{"compound": "baddeleyite-type HfO2", "system": "Cu_i, N↑ − N↓ equivalent to 1 μB at q = 0 and 0 μB at q = -1", "method": "DD-r²SCAN", "remark": "one charge is never the lowest (negative U); the host also self-traps holes; such values missed their lab check", "vertical emission energy if radiative (hole capture at charge -1) [eV]": 4.22, "vertical photoionization energy (hole release from charge 0) [eV]": 6.24}